First-principles data

We ran DFT-r2SCAN on AgIrSr3 (C2/m) and found that its average Bader volume per Sr atom is 28.2 Å³, its average Bader volume per Ir atom is 38.4 Å³ and its average Bader volume per Ag atom is 50.9 Å³.
When Ag2NiCoF7 (Imma) is calculated with r²SCAN+U, the average Bader volume per Ag atom is 18.9 Å³, the average Bader volume per Ni atom is 8.5 Å³, the average Bader volume per Co atom is 7.4 Å³ and the average Bader volume per F atom is 12.6 Å³.